Simulation summary

[HSE06] HgCaI2 in R-3m, (11-20) surface, 15.4 Å thick: specific surface energy = 0.16 J/m2
[mBEEF] CuLuAs2 in P4/nmm, (100) surface, 9.5 Å thick (remark: doubtful: it includes the strain energy of another functional's geometry): specific surface energy = 1.15 J/m2
[PBEsol] RhCa2 in I4/mcm, (100) surface, 10.4 Å thick: specific surface energy = 0.59 J/m2
[r2SCAN+D3(BJ)] ZnMgSi2O6 in C2/c, (001) surface, 7.4 Å thick: specific surface energy = 1.67 J/m2
[LDA] BiGa3 in P63/mmc, (0001) surface, 4.6 Å thick (remark: doubtful: it includes the strain energy of another functional's geometry): specific surface energy = 0.53 J/m2
[PBEsol] Ca5Au4In in P4/mmm, (110) surface, 10.1 Å film: specific surface energy = 0.69 J/m2
[r2SCAN] Ni2PdCo in I-4m2, (100) surface, 7.1 Å thick (remark: doubtful: it includes the strain energy of another functional's geometry): specific surface energy = 2.09 J/m2
[N12] Ni2Pt in C2/m, (100) surface, 11.6 Å thick (remark: doubtful: it includes the strain energy of another functional's geometry): specific surface energy = 2.34 J/m2